First-principles data

| Crystal | Symmetry | Case | Method | Remark | Result | lab value |
|---|---|---|---|---|---|---|
| ordered Al0.5In0.5GaZnO4 | Pm | uniaxial strain ε = -1% along [100] | PET-OMat-S (machine-learned potential) | - | mean atomic volume 11.3 A^3/atom | - |
| rhombohedral BiFeO3 | - | uniaxial strain ε = -1% along [11-20] | MACE-MPA-0 (machine-learned potential) | not the ground state | strain energy per atom 0.525 meV/atom; stress along the uniaxial loading direction (positive for tension) -1.274 GPa | - |
| ordered In0.25Ga0.5Al0.25Se | P3m1 | - | r²SCAN | doubtful: it includes the strain energy of another functional's geometry | formation energy -0.70 eV atom⁻¹ | - |
| ordered Mg7Al0.5Ga0.5 | Amm2 | - | GGA-PBEsol | - | density 2.110 g/cc; ⟨dNN⟩ 3.061 angstrom; lattice parameter along the a axis 10.10 angstrom; length of lattice vector b 6.287 angstrom; unit cell dimension c 10.83 angstrom; avg. NN distance at the Al site (12 neighbors) 3.089 angstrom | - |
| InAlBN3 | P3m1 | - | HSE06@PBE | - | calculated smallest direct gap 1.977 eV | - |
| LiSc | P4mm | - | r2SCAN+D3(BJ) | - | mean atomic volume 21.5 A^3/atom | - |
| AgCuBr2 | R3m | +1.5% uniaxial strain along [0001] | revPBE | - | me* 0.21 m0 | - |
| ordered PbS0.5Se0.5 | R-3m | initial symmetry: Cm (No. 8) | GGA-PBE | - | mean atomic volume 28.4 A^3/atom | - |
| Zn3Sb2 | P42/nmc | - | SevenNet-0 (machine-learned potential) | - | formation energy -0.01 eV atom⁻¹ | Zn3Sb2 (phase not stated): formation enthalpy -30.5 kJ/mol (298 K) |
| ReMoO6 | P4/nmm | -3% (001) biaxial strain | r²SCAN | - | lattice strain perpendicular to the (001) planes 5.184 % | - |
| FeO | Fm-3m | started as rocksalt | SCAN | - | calculated VBM–CBM gap 0.00 eV | - |
| Fe3Al3S4O4 | R3m | - | PET-OMat-S (machine-learned potential) | - | Voigt–Reuss–Hill shear modulus 21.18 GPa; Young's modulus (Voigt–Reuss–Hill average) 59.65 GPa; single-crystal elastic constant C11 136.7 GPa; single-crystal elastic constant C12 109.3 GPa; single-crystal elastic constant C13 72.25 GPa; single-crystal elastic constant C33 199.2 GPa | - |
| ordered Mg0.75Zn0.25O | Cmmm | - | PBE+D3(BJ) | - | calculated VBM–CBM gap 3.35 eV | - |
| CoPt | Pm-3m | - | MACE-MPA-0 (machine-learned potential) | - | formation energy 0.08 eV atom⁻¹ | CoPt (P4/mmm): formation enthalpy -26.8 kJ/mol (ordered) |
| ordered Al0.25Ga0.75N | Pc | - | GGA-PBE | - | me* 0.20 m0 | - |
| Rb2Cu3S4 | Fmmm | - | SevenNet-0 (machine-learned potential) | - | Voigt–Reuss–Hill shear modulus 7.46 GPa; Young's modulus (Voigt–Reuss–Hill average) 20.19 GPa; Poisson's ratio (Voigt–Reuss–Hill average) 0.353; vL (polycrystal) 2.954 km/s; S-wave velocity of the polycrystalline material 1.409 km/s; Debye temperature (elastic) 163.5 K | - |